Relaxed structures from a DFT study of randomly placed Rh atoms on Ru sites in RuAl (Pm-3m); 6.1 per 100 lattice sites, or 12% of the Ru sites

They can include metastable forms, forms that only their symmetry keeps from distorting, and reference structures, such as a clean host or a free molecule. Many lattices were held, and may come from another functional. Learned potentials proposed many of the starting structures, and made any amorphous part.

A periodic cell (106 Al, 13 Rh and 93 Ru atoms), relaxed in PBEsol with the lattice free:
212
Lattice="-0.0044 -11.9004 5.9544 2.9733 -5.9524 -11.9154 14.8846 2.9821 2.9804" pbc="T T T"
Al 4.465 -7.437 -10.421
Ru 2.968 -8.93 -8.935
Ru 5.949 -8.925 -8.936
Ru 2.965 -5.958 -8.937
Ru 8.934 -5.961 -8.938
Ru 5.953 -5.948 -8.93
Ru 11.901 -5.947 -8.938
Al 4.462 -13.379 -7.451
Al 4.452 -7.443 -7.455
Al 7.444 -7.442 -7.453
Al 13.397 -7.431 -7.455
Al 4.448 -4.463 -7.46
Al 7.456 -4.455 -7.461
Al 4.462 -10.416 -7.449
Al 7.436 -10.415 -7.446
Al 10.416 -7.434 -7.447
Al 10.413 -4.457 -7.447
Al 13.388 -4.469 -7.444
Al 16.367 -4.46 -7.44
Ru 2.974 -14.876 -5.964
Rh 5.945 -14.877 -5.965
Ru 2.971 -11.901 -5.959
Ru 5.948 -11.896 -5.953
Ru 8.928 -11.9 -5.955
Ru 11.903 -11.891 -5.96
Ru 2.972 -8.927 -5.957
Ru 5.948 -8.917 -5.961
Ru 8.928 -8.923 -5.96
Ru 11.908 -8.92 -5.963
Ru 14.877 -8.927 -5.954
Ru 17.849 -8.917 -5.956
Ru 11.904 -5.954 -5.957
Ru 2.977 -5.949 -5.957
Rh 5.949 -5.946 -5.962
Ru 8.925 -5.95 -5.96
Ru 14.88 -5.946 -5.956
Ru 2.98 -2.973 -5.961
Rh 5.948 -2.989 -5.961
Ru 8.923 -2.975 -5.952
Ru 11.914 -2.977 -5.956
Ru 14.878 -2.966 -5.955
Al 4.453 -16.375 -4.47
Al 7.437 -16.363 -4.461
Al 4.458 -13.384 -4.469
Al 7.436 -13.39 -4.469
Al 10.419 -13.393 -4.478
Al 13.383 -13.379 -4.473
Al 4.463 -10.409 -4.468
Al 7.434 -10.405 -4.475
Al 10.42 -10.404 -4.474
Al 13.392 -10.414 -4.462
Al 16.364 -10.409 -4.459
Al 4.458 -7.442 -4.461
Al 7.446 -7.44 -4.461
Al 10.408 -7.435 -4.466
Al 13.393 -7.434 -4.467
Al 16.367 -7.435 -4.466
Al 1.49 -4.459 -4.471
Al 4.451 -4.461 -4.454
Al 7.448 -4.463 -4.463
Al 10.416 -4.464 -4.474
Al 13.393 -4.457 -4.466
Al 16.368 -4.455 -4.464
Al 10.425 -1.486 -4.481
Al 13.392 -1.48 -4.462
Al 16.373 -1.478 -4.461
Ru 2.973 -14.875 -2.987
Ru 5.945 -14.878 -2.982
Ru 8.929 -14.868 -2.986
Ru 11.903 -14.873 -2.982
Rh 14.875 -14.876 -2.978
Ru 2.964 -11.897 -2.981
Ru 5.953 -11.902 -2.987
Rh 8.93 -11.89 -2.978
Ru 11.899 -11.899 -2.981
Ru 14.879 -11.902 -2.979
Ru 2.972 -8.924 -2.975
Ru 5.953 -8.926 -2.983
Ru 8.928 -8.927 -2.977
Ru 11.903 -8.921 -2.98
Ru 14.878 -8.915 -2.978
Ru 2.972 -5.956 -2.976
Ru 5.954 -5.944 -2.986
Ru 8.93 -5.946 -2.975
Ru 11.904 -5.948 -2.979
Ru 14.881 -5.945 -2.977
Ru 2.974 -2.976 -2.973
Ru 5.959 -2.965 -2.993
Rh 8.931 -2.963 -2.977
Ru 11.901 -2.972 -2.979
Ru 14.884 -2.973 -2.977
Al 4.456 -13.382 -1.5
Al 7.438 -13.391 -1.492
Al 10.415 -13.397 -1.485
Al 13.382 -13.379 -1.49
Al 16.374 -13.379 -1.495
Al 1.477 -10.41 -1.495
Al 4.47 -10.418 -1.494
Al 7.427 -10.408 -1.477
Al 10.418 -10.402 -1.481
Al 13.391 -10.414 -1.494
Al 16.367 -10.413 -1.497
Al 1.467 -7.44 -1.496
Al 4.477 -7.437 -1.502
Al 7.432 -7.436 -1.489
Al 10.411 -7.436 -1.489
Al 13.393 -7.432 -1.49
Al 16.367 -7.43 -1.487
Al 1.483 -4.462 -1.501
Al 4.476 -4.454 -1.501
Al 7.427 -4.463 -1.488
Al 10.419 -4.462 -1.488
Al 13.394 -4.455 -1.494
Al 16.37 -4.454 -1.487
Al 1.492 -1.478 -1.494
Al 4.465 -1.485 -1.489
Al 7.426 -1.487 -1.478
Al 10.431 -1.484 -1.479
Al 13.392 -1.478 -1.494
Ru 2.967 -11.899 -0.01
Ru 5.945 -11.904 -0.006
Ru 8.928 -11.901 -0.006
Ru 11.899 -11.895 -0.004
Ru 14.879 -11.897 0
Rh 2.974 -8.918 0.002
Ru 5.937 -8.92 0.003
Ru 8.924 -8.921 -0.003
Ru 11.91 -8.916 0.001
Ru 14.879 -8.926 -0.004
Ru 5.944 -5.954 0.003
Rh 2.974 -5.95 -0.007
Ru 8.93 -5.945 -0.004
Ru 11.902 -5.946 -0.001
Ru 14.877 -5.946 -0.005
Ru 2.972 -2.982 0
Ru 5.949 -2.975 0.005
Ru 8.928 -2.971 -0.003
Ru 11.907 -2.978 0.001
Ru 14.879 -2.963 -0.006
Ru 2.978 -0.003 0.01
Ru 5.949 0.007 0.007
Ru 8.929 -0.002 -0.006
Ru 11.907 0.004 0.007
Ru 14.886 0.007 -0.005
Al 1.493 -13.391 1.491
Al 4.454 -13.377 1.492
Al 7.433 -13.379 1.473
Al 1.492 -10.416 1.494
Al 4.461 -10.423 1.489
Al 7.434 -10.415 1.472
Al 10.413 -10.402 1.482
Al 13.385 -10.415 1.489
Al 16.372 -10.414 1.486
Al 1.482 -7.432 1.495
Al 4.465 -7.432 1.5
Al 7.44 -7.434 1.483
Al 10.41 -7.439 1.493
Al 13.393 -7.427 1.494
Al 1.486 -4.466 1.498
Al 4.466 -4.46 1.494
Al 7.44 -4.463 1.482
Al 10.414 -4.46 1.491
Al 13.403 -4.459 1.499
Al 4.46 -1.489 1.49
Al 7.444 -1.487 1.482
Al 10.417 -1.483 1.489
Al 13.395 -1.485 1.488
Al 10.413 1.488 1.484
Al 13.399 1.496 1.481
Ru 2.972 -11.895 2.976
Ru 5.959 -11.9 2.979
Rh 8.927 -11.903 2.979
Ru 11.898 -11.898 2.973
Ru 14.879 -11.89 2.977
Ru 2.976 -8.922 2.983
Rh 5.95 -8.925 2.983
Ru 8.917 -8.929 2.977
Ru 11.902 -8.923 2.973
Rh 14.88 -8.918 2.978
Ru 14.89 -5.951 2.989
Ru 2.975 -5.949 2.979
Ru 5.957 -5.941 2.979
Ru 8.925 -5.948 2.978
Ru 11.904 -5.944 2.976
Ru 5.959 -2.97 2.977
Ru 8.928 -2.974 2.98
Ru 11.903 -2.968 2.973
Ru 14.889 -2.964 2.978
Ru 11.91 0.009 2.976
Rh 14.883 0.004 2.98
Ru 14.879 2.975 2.981
Al 1.484 -10.429 4.466
Al 4.458 -10.424 4.466
Al 7.435 -10.41 4.478
Al 10.421 -10.402 4.471
Al 13.38 -10.411 4.469
Al 4.462 -7.423 4.469
Al 7.444 -7.434 4.474
Al 10.416 -7.436 4.463
Al 13.383 -7.431 4.465
Al 7.442 -4.461 4.469
Al 10.422 -4.46 4.46
Al 13.393 -4.452 4.457
Al 13.389 -1.489 4.468
Ru 5.944 -8.921 5.956
Ru 8.93 -8.923 5.954
Ru 11.901 -8.913 5.958
Ru 14.875 -8.921 5.95
Ru 11.905 -5.942 5.957
Rh 14.885 -5.945 5.956
Al 7.438 -10.404 7.442
Al 13.397 -7.433 7.448

A periodic cell (106 Al, 13 Rh and 93 Ru atoms), relaxed in PBEsol with the lattice free:
212
Lattice="-2.9755 5.9581 -11.9068 2.9756 -11.9158 -5.9533 -14.8748 -2.978 -0.0002" pbc="T T T"
Ru -0.005 -5.957 -17.853
Al -13.381 -7.438 -16.374
Al -10.422 -7.437 -16.376
Al -7.429 -7.436 -16.378
Al -4.466 -7.442 -16.373
Al -7.449 -4.479 -16.377
Al -4.451 -4.48 -16.371
Al -1.496 -4.461 -16.372
Ru -11.901 -8.931 -14.876
Rh -8.926 -8.934 -14.883
Ru -14.879 -5.954 -14.885
Ru -11.901 -5.953 -14.886
Ru -8.924 -5.956 -14.886
Ru -5.948 -5.954 -14.885
Ru -2.967 -5.96 -14.883
Rh 0.003 -5.957 -14.883
Ru -14.871 -2.976 -14.888
Rh -11.899 -2.975 -14.885
Ru -8.921 -2.975 -14.886
Rh -5.952 -2.978 -14.89
Ru -2.981 -2.98 -14.882
Al -13.382 -10.433 -13.399
Al -10.412 -10.435 -13.399
Al -1.488 -7.452 -13.391
Al -13.388 -7.43 -13.399
Al -10.417 -7.431 -13.401
Al -7.436 -7.435 -13.398
Al -4.46 -7.441 -13.397
Al -13.392 -4.474 -13.395
Al -10.406 -4.472 -13.396
Al -7.444 -4.474 -13.396
Al -4.457 -4.476 -13.395
Al -1.491 -4.463 -13.392
Al -16.362 -1.494 -13.394
Al -13.388 -1.497 -13.393
Al -10.409 -1.494 -13.392
Al -7.441 -1.492 -13.388
Al -4.461 -1.484 -13.393
Al -1.487 -1.489 -13.399
Al -7.437 1.495 -13.396
Al -4.463 1.487 -13.398
Rh -11.901 -8.934 -11.912
Ru -8.93 -8.929 -11.915
Ru -5.95 -8.929 -11.916
Ru -2.976 -8.935 -11.906
Ru 0.004 -8.935 -11.91
Ru -14.878 -5.958 -11.904
Ru -11.898 -5.952 -11.901
Ru -8.924 -5.962 -11.901
Ru -5.948 -5.956 -11.902
Ru -2.973 -5.961 -11.904
Ru 0.004 -5.959 -11.91
Ru -14.875 -2.977 -11.907
Ru -11.9 -2.982 -11.907
Ru -8.926 -2.979 -11.907
Ru -5.946 -2.984 -11.909
Ru -2.978 -2.976 -11.905
Ru -14.873 -0.001 -11.915
Rh -11.9 0 -11.906
Ru -8.925 0.001 -11.906
Ru -5.95 0.001 -11.907
Ru -2.976 -0.002 -11.901
Ru -14.878 2.976 -11.904
Ru -11.902 2.976 -11.889
Ru -8.921 2.976 -11.902
Ru -5.947 2.977 -11.903
Ru -2.976 2.979 -11.909
Al -13.388 -10.43 -10.415
Al -10.405 -10.424 -10.421
Al -7.441 -10.412 -10.433
Al -4.464 -10.416 -10.426
Al -7.438 -7.456 -10.416
Al -4.462 -7.455 -10.414
Al -1.483 -7.454 -10.417
Al -13.39 -7.441 -10.418
Al -10.41 -7.449 -10.414
Al -13.387 -4.467 -10.418
Al -10.413 -4.465 -10.416
Al -7.436 -4.465 -10.419
Al -4.462 -4.469 -10.415
Al -1.487 -4.472 -10.421
Al -16.356 -1.483 -10.421
Al -13.39 -1.492 -10.417
Al -10.408 -1.494 -10.417
Al -7.437 -1.489 -10.42
Al -4.469 -1.489 -10.415
Al -1.488 -1.489 -10.418
Al -16.355 1.485 -10.419
Al -13.401 1.489 -10.413
Al -10.403 1.493 -10.416
Al -7.441 1.49 -10.415
Al -4.465 1.488 -10.417
Al -4.464 4.463 -10.418
Ru -11.893 -11.913 -8.933
Rh -8.912 -11.918 -8.929
Rh -5.956 -11.915 -8.931
Ru -11.902 -8.935 -8.933
Ru -8.927 -8.939 -8.927
Ru -5.948 -8.943 -8.93
Ru -2.972 -8.944 -8.923
Ru 0.002 -8.942 -8.928
Ru -11.899 -5.959 -8.932
Ru -8.925 -5.957 -8.932
Ru -5.954 -5.957 -8.933
Ru -2.974 -5.963 -8.935
Ru 0.005 -5.954 -8.933
Ru -14.878 -2.982 -8.925
Ru -11.9 -2.977 -8.93
Ru -8.922 -2.981 -8.924
Ru -5.951 -2.978 -8.928
Ru -2.975 -2.979 -8.93
Ru -0.003 -2.977 -8.929
Ru -14.875 0 -8.931
Ru -11.898 0.003 -8.937
Ru -8.928 0.003 -8.934
Ru -5.949 0 -8.929
Ru -2.972 0.003 -8.933
Ru -8.924 2.982 -8.925
Ru -5.95 2.98 -8.93
Ru -2.98 2.975 -8.931
Al -10.415 -13.413 -7.436
Al -13.384 -10.426 -7.448
Al -10.417 -10.419 -7.441
Al -7.432 -10.41 -7.43
Al -4.47 -10.42 -7.433
Al -1.479 -10.428 -7.442
Al 1.488 -10.426 -7.444
Al -7.436 -7.45 -7.437
Al -13.385 -7.445 -7.443
Al -10.412 -7.449 -7.439
Al -4.469 -7.444 -7.444
Al -1.484 -7.444 -7.45
Al -13.387 -4.468 -7.442
Al -10.415 -4.47 -7.442
Al -7.438 -4.476 -7.444
Al -4.456 -4.477 -7.449
Al -1.49 -4.474 -7.444
Al -13.383 -1.482 -7.445
Al -10.416 -1.481 -7.442
Al -7.439 -1.478 -7.444
Al -4.459 -1.483 -7.444
Al -1.494 -1.49 -7.44
Al -10.412 1.484 -7.436
Al -7.439 1.487 -7.437
Al -4.466 1.489 -7.438
Al -1.488 1.495 -7.444
Ru -11.902 -11.919 -5.956
Ru -8.928 -11.907 -5.964
Ru -5.951 -11.922 -5.966
Ru -2.97 -11.907 -5.963
Ru 0.005 -11.921 -5.957
Ru -8.93 -8.938 -5.952
Ru -0.002 -8.931 -5.951
Ru -11.904 -5.954 -5.954
Ru -8.926 -5.955 -5.953
Ru -2.974 -5.961 -5.953
Ru 0.003 -5.959 -5.961
Ru -5.948 -5.949 -5.954
Ru -14.877 -2.977 -5.959
Ru -11.903 -2.984 -5.957
Ru -8.925 -2.977 -5.966
Rh -5.948 -2.981 -5.957
Ru -2.974 -2.981 -5.96
Ru 0.001 -2.979 -5.953
Ru -11.902 0.002 -5.952
Ru -2.976 0 -5.951
Ru -11.9 -8.931 -5.95
Ru -5.947 -8.927 -5.946
Rh -2.969 -8.936 -5.946
Ru -14.874 -0.003 -5.949
Ru -8.922 -0.001 -5.946
Ru -5.95 -0.002 -5.947
Al -10.417 -10.432 -4.469
Al -7.427 -10.43 -4.473
Al -13.39 -7.45 -4.465
Al -10.41 -7.442 -4.468
Al -7.439 -7.442 -4.468
Al -4.47 -7.437 -4.465
Al -1.479 -7.434 -4.459
Al 1.486 -7.445 -4.461
Al -13.392 -4.461 -4.467
Al -10.403 -4.461 -4.462
Al -7.452 -4.466 -4.459
Al -4.452 -4.471 -4.462
Al -1.49 -4.473 -4.462
Al -13.387 -1.495 -4.469
Al -10.412 -1.504 -4.476
Al -7.442 -1.5 -4.467
Al -4.454 -1.493 -4.466
Al -1.489 -1.493 -4.464
Al -4.462 1.495 -4.467
Al -1.487 1.49 -4.461
Rh -11.896 -5.956 -2.976
Ru -8.926 -5.964 -2.964
Rh -5.955 -5.956 -2.972
Ru -2.977 -5.965 -2.973
Ru 0.001 -5.954 -2.973
Ru -14.876 -2.979 -2.978
Ru -11.907 -2.975 -2.978
Ru -8.926 -2.972 -2.976
Ru -5.945 -2.977 -2.987
Ru -2.975 -2.978 -2.976
Ru 0.004 -2.98 -2.978
Rh -5.961 -0.002 -2.977
Ru -2.976 -0.002 -2.978
Al -13.391 -4.46 -1.484
Al -10.409 -4.454 -1.489
Al -7.441 -4.452 -1.489
Al -10.412 -1.51 -1.476
Al -7.436 -1.508 -1.48
Al -4.462 -1.497 -1.488
Al -1.484 -1.492 -1.493

A periodic cell (106 Al, 13 Rh and 93 Ru atoms), relaxed in PBEsol with the lattice free:
212
Lattice="-0.0002 -5.9504 11.899 -8.9293 8.9345 5.9541 -11.9111 -8.9375 -2.9805" pbc="T T T"
Al -13.383 -7.449 -1.497
Al -10.433 -7.443 -1.492
Ru -11.918 -8.939 -0.002
Ru -14.886 -5.967 -0.01
Ru -11.915 -5.955 0.005
Ru -8.941 -5.966 -0.002
Ru -8.94 -2.978 -0.006
Ru -5.958 -2.982 -0.006
Al -10.426 -7.452 1.482
Al -13.397 -7.444 1.488
Al -16.373 -4.474 1.479
Al -13.401 -4.467 1.483
Al -10.418 -4.464 1.484
Al -7.449 -4.471 1.471
Al -4.467 -4.476 1.469
Al -13.402 -1.483 1.487
Al -10.416 -1.483 1.49
Al -7.449 -1.49 1.466
Al -4.465 -1.487 1.454
Al -1.474 -1.483 1.467
Al -4.469 1.494 1.479
Ru -11.909 -8.931 2.976
Ru -8.939 -8.941 2.968
Ru -14.884 -5.952 2.976
Ru -11.907 -5.952 2.974
Ru -8.937 -5.956 2.972
Ru -5.96 -5.942 2.972
Ru -17.859 -2.981 2.975
Ru -14.886 -2.975 2.974
Ru -11.908 -2.978 2.973
Ru -8.926 -2.973 2.969
Rh -5.944 -2.966 2.968
Rh -2.985 -2.963 2.971
Rh -17.861 -0.002 2.973
Ru -14.894 0.001 2.978
Ru -11.907 -0.002 2.975
Ru -8.918 -0.003 2.977
Rh -5.945 -0.014 2.976
Rh -2.987 -0.01 2.976
Ru -8.926 2.974 2.98
Ru -5.953 2.971 2.975
Al -13.404 -10.425 4.453
Al -10.419 -10.424 4.463
Al -13.399 -7.444 4.458
Al -10.416 -7.443 4.462
Al -7.447 -7.449 4.457
Al -16.373 -4.464 4.461
Al -13.398 -4.46 4.459
Al -10.416 -4.459 4.458
Al -7.453 -4.463 4.458
Al -4.459 -4.471 4.466
Al -19.365 -1.496 4.465
Al -16.371 -1.492 4.469
Al -13.399 -1.484 4.458
Al -10.415 -1.489 4.457
Al -7.45 -1.495 4.478
Al -4.466 -1.491 4.489
Al -1.482 -1.488 4.477
Al -16.38 1.486 4.474
Al -13.391 1.481 4.464
Al -10.42 1.485 4.452
Al -7.442 1.492 4.468
Al -4.464 1.501 4.474
Al -13.384 4.465 4.478
Al -10.427 4.467 4.456
Al -7.439 4.467 4.459
Ru -11.916 -11.912 5.938
Ru -14.889 -8.933 5.943
Ru -11.907 -8.929 5.941
Ru -8.935 -8.928 5.945
Ru -14.886 -5.955 5.947
Ru -11.914 -5.951 5.945
Ru -8.936 -5.952 5.947
Rh -5.955 -5.954 5.947
Ru -17.866 -2.979 5.948
Ru -11.91 -2.973 5.949
Ru -5.957 -2.987 5.943
Ru -2.978 -2.98 5.944
Ru -5.955 0.006 5.947
Ru -2.974 0.005 5.95
Ru -14.883 2.972 5.949
Ru -11.899 2.97 5.949
Ru -8.925 5.95 5.947
Ru -14.885 -2.978 5.954
Ru -8.936 -2.981 5.953
Ru -17.87 -0.005 5.951
Ru -14.886 -0.001 5.951
Ru -11.903 -0.003 5.954
Ru -8.935 0.005 5.955
Ru -8.93 2.978 5.952
Ru -5.956 2.986 5.957
Ru -11.903 5.954 5.961
Al -13.388 -10.414 7.427
Al -10.422 -10.431 7.425
Al -16.376 -7.451 7.434
Al -13.396 -7.45 7.434
Al -10.425 -7.44 7.429
Al -7.448 -7.443 7.428
Al -4.461 -7.439 7.446
Al -16.378 -4.468 7.435
Al -13.397 -4.466 7.442
Al -10.423 -4.468 7.442
Al -7.445 -4.468 7.443
Al -4.456 -4.466 7.444
Al -1.502 -4.467 7.431
Al -19.361 -1.492 7.432
Al -16.374 -1.483 7.434
Al -13.399 -1.484 7.449
Al -10.421 -1.489 7.446
Al -7.437 -1.493 7.431
Al -4.466 -1.493 7.428
Al -16.376 1.49 7.438
Al -13.396 1.495 7.447
Al -10.422 1.495 7.448
Al -7.439 1.495 7.434
Al -4.464 1.492 7.431
Al -10.417 4.465 7.434
Al -7.444 4.476 7.442
Ru -11.91 -11.906 8.915
Ru -8.924 -11.907 8.923
Ru -14.886 -8.935 8.92
Ru -11.905 -8.931 8.921
Rh -8.926 -8.938 8.924
Rh -5.968 -8.94 8.929
Ru -17.863 -5.956 8.921
Ru -14.891 -5.958 8.916
Ru -11.912 -5.955 8.922
Ru -8.931 -5.962 8.92
Ru -5.96 -5.965 8.919
Ru -2.974 -5.952 8.927
Ru -20.835 -2.981 8.929
Ru -17.86 -2.974 8.92
Ru -14.893 -2.98 8.921
Ru -11.909 -2.972 8.929
Ru -8.932 -2.975 8.923
Ru -5.954 -2.978 8.922
Ru -2.972 -2.97 8.93
Ru -14.89 0.006 8.924
Ru -11.906 0.002 8.928
Ru -8.924 0.004 8.921
Ru -5.956 0.006 8.923
Ru -11.907 2.989 8.926
Ru -8.924 2.983 8.923
Ru -5.951 2.979 8.93
Ru -8.942 5.953 8.932
Al -13.388 -10.417 10.411
Al -10.429 -10.431 10.413
Al -7.452 -10.43 10.43
Al -16.377 -7.449 10.412
Al -13.397 -7.445 10.41
Al -10.425 -7.435 10.413
Al -7.443 -7.429 10.427
Al -4.458 -7.432 10.424
Al -19.344 -4.465 10.407
Al -16.373 -4.467 10.418
Al -13.407 -4.47 10.406
Al -10.415 -4.469 10.4
Al -7.441 -4.467 10.408
Al -4.471 -4.473 10.404
Al -1.486 -4.463 10.413
Al -16.367 -1.48 10.422
Al -13.413 -1.481 10.402
Al -10.41 -1.484 10.4
Al -7.443 -1.487 10.41
Al -4.47 -1.482 10.403
Al -13.399 1.497 10.4
Al -10.413 1.502 10.408
Al -7.443 1.493 10.42
Al -10.417 4.459 10.428
Al -7.445 4.47 10.419
Ru -14.885 -8.937 11.892
Ru -11.907 -8.924 11.901
Ru -17.871 -5.962 11.897
Ru -14.887 -5.955 11.896
Ru -11.909 -5.949 11.897
Ru -8.94 -5.945 11.899
Ru -5.953 -5.943 11.904
Ru -2.971 -5.937 11.907
Ru -17.864 -2.98 11.892
Ru -14.872 -2.975 11.9
Rh -11.905 -2.971 11.897
Ru -8.938 -2.971 11.896
Ru -5.954 -2.968 11.894
Rh -2.976 -2.966 11.898
Ru -14.876 0.01 11.912
Rh -11.908 -0.003 11.897
Ru -8.935 0.003 11.901
Ru -5.948 -0.002 11.896
Ru -11.909 2.97 11.902
Ru -8.927 2.977 11.91
Al -16.37 -7.445 13.377
Al -16.376 -4.461 13.372
Al -13.402 -4.473 13.389
Al -10.415 -4.465 13.4
Al -7.446 -4.455 13.379
Al -19.346 -4.448 13.386
Al -16.376 -1.493 13.367
Al -13.399 -1.485 13.39
Al -10.414 -1.485 13.403
Al -7.445 -1.487 13.389
Al -4.472 -1.485 13.395
Al -10.424 1.489 13.396
Al -7.436 1.481 13.384
Ru -20.831 -5.952 14.861
Rh -14.892 -2.971 14.878
Ru -11.918 -2.975 14.869
Ru -11.917 0 14.873
Ru -8.932 0.007 14.876
Ru -5.956 0.005 14.88
Rh -8.922 2.983 14.878
Al -10.429 1.49 16.372
Al -7.44 1.484 16.367
